Computed values

* α-cristobalite SiO2(101) at a coverage of 4.9 Cl nm⁻², reaction HfCl4 → HfCl3* + Cl* (opening one of the surface's Si-O bonds), 1.63 nm² cell, gas at 10 Pa: transition-state theory on optB88-vdW//r²SCAN+rVV10 (remark: r2SCAN+rVV10 missed its lab check on sticking probabilities) Arrhenius activation energy E_a with the adsorbed state as initial state, T = 250 °C 2.42 eV, log10 of the rate constant from the adsorbed state in s⁻¹ at 250 °C -11.8, common logarithm of the rate coefficient for the reverse process (per second) at 250 °C 7.1, base-10 logarithm of the per-site forward rate in s⁻¹ at 250 °C, assuming no reverse reaction -20.6
* amorphous Si3N4 with 4.3 NH2 and 4.3 NH per nm², reaction Ru(C6H6)(chd) → Ru(C6H6)* + chd (Ru(C6H6)(chd) = (benzene)(1,3-cyclohexadiene)ruthenium), 1.16 nm² cell, gas at 10 Pa: transition-state theory on r²SCAN+rVV10 (remark: this method missed its lab check on sticking probabilities; a lower path may exist; an upper limit; from a constrained structure, not a true saddle; its edge-sharing tetrahedra may be unusually reactive; one patch of a glass that a learned potential made; the slab has a lower form; with estimated vibrations) Arrhenius activation energy E_a with the adsorbed state as initial state, T = 250 °C 2.68 eV, log10(A / s⁻¹) for the reaction from the adsorbed state at 250 °C 13.3, log10 of the rate constant from the adsorbed state in s⁻¹ at 250 °C -12.5, log10 of the reaction probability per surface collision at 250 °C -22.8
* bare tungsten(110), reaction Mo(cht)(CO)3 → Mo(cht)(CO)2* + CO* (Mo(cht)(CO)3 = tricarbonyl(cycloheptatriene)molybdenum) at a full inhibitor layer of acetic acid (bound by AcOH → C2H3O2* + ½ H2; 7.4 per nm²), less one molecule per cell,, 1.48 nm² cell, gas at 10 Pa: transition-state theory on rev-vdW-DF2//r²SCAN+rVV10 (remark: not checked against measurements; a lower path may exist; an unconfirmed saddle; with estimated vibrations) Arrhenius activation energy E_a with the adsorbed state as initial state, T = 250 °C 1.87 eV, log10 of the rate constant from the adsorbed state in s⁻¹ at 250 °C -8.4, common logarithm of the rate coefficient for the reverse process (per second) at 250 °C -6.4, log10 of the reaction probability per surface collision at 250 °C -23.1
* bare ruthenium(0001), reaction PhNMe2 → C8H10N* + H* (by C-H scission; PhNMe2 = N,N-dimethylaniline), 1.01 nm² cell, gas at 10 Pa: transition-state theory on rev-vdW-DF2//r²SCAN+rVV10 (remark: this method missed its lab check on sticking probabilities) Arrhenius activation energy E_a with the adsorbed state as initial state, T = 250 °C 0.61 eV, log10 of the rate constant from the adsorbed state in s⁻¹ at 250 °C 7.0, common logarithm of the rate coefficient for the reverse process (per second) at 250 °C 4.2, log10 of the reaction probability per surface collision at 250 °C 0.0